{"formula": "CdZnSeTe", "sg": "R3m", "xc": "PBEsol", "length of lattice vector a [angstrom]": 4.290, "c-axis lattice parameter [angstrom]": 20.98, "mass per unit volume [g cm⁻³]": 5.727, "average nearest-neighbor distance ⟨d_NN⟩ [angstrom]": 2.533, "shortest nearest-neighbor distance [angstrom]": 2.437}
{"formula": "In3AlGaP5", "sg": "Cm, #8", "case": "(010) facet, 8.1 Å thick film", "xc": "PBEsol", "surface energy [J m⁻²]": 0.76}
{"formula": "WSnS4", "sg": "P-6m2", "xc": "HSE06", "computed bandgap [eV]": 0.49}
{"formula": "Pt3S2Se4", "sg": "C2/m, #12", "xc": "GFN1-xTB (tight binding)", "near-Fermi-level density of states (DOS, window half-width ≈ 0.4 eV) [states/eV per atom]": 0.275}
{"formula": "Sc2InGa2N5", "sg": "Cm, #8", "xc": "r2SCAN+D3(BJ)", "computed bandgap [eV]": 2.14}
{"formula": "Ge3SSeTe", "sg": "Cm", "case": "(010) surface, 10.0 Å film", "xc": "PW91", "computed min. direct gap [eV]": 0.739}
{"formula": "GeScSbSe2Te2", "sg": "F222, #22", "xc": "MS2", "near-Fermi-level density of states (DOS, window half-width ≈ 0.4 eV) [states/eV per atom]": 0.218}
{"formula": "SnGeCSi5", "sg": "P1, #1", "case": "point defect V_{Si}⁰ (site 4 of 5), 32 atoms per supercell, pure elements as reference", "xc": "PBEsol", "defect formation enthalpy ΔH_f [eV]": 0.19}
{"formula": "MgAg2La", "case": "thin (110)-oriented layer, film thickness ~10 Å, plane indexed on the ordered lattice, Ca replacing the outermost La atoms", "xc": "r2SCAN", "workfunction [eV]": 2.81}
{"formula": "Ti2CN", "sg": "R-3m, #166", "case": "point defect C_{N}⁰, 28-atom supercell", "xc": "LDA", "mean radial shift ⟨Δr⟩ of the defect's first neighbours (negative if inward) [angstrom]": -0.002, "largest displacement of a host atom [angstrom]": 0.009}
{"formula": "osmium diantimonide", "case": "thin (100)-oriented layer, thickness ≈ 9 Å", "xc": "HSEsol", "workfunction [eV]": 4.82}
{"formula": "ZnInGaTe4", "sg": "I-4", "xc": "PET-OMAD-S (machine-learned potential)", "elastic constant C44 [GPa]": 22.07, "maximum zone-centre vibrational frequency of the computational cell [cm⁻¹]": 207.2, "mixing energy relative to ZnIn2Te4 and ZnGa2Te4 in the I-4 structure [meV atom⁻¹]": 0.115, "Voigt-Reuss-Hill Poisson ratio ν_VRH": 0.270, "longitudinal wave speed c_L in a polycrystal [km s⁻¹]": 3.249, "v_t (polycrystal) [km s⁻¹]": 1.824}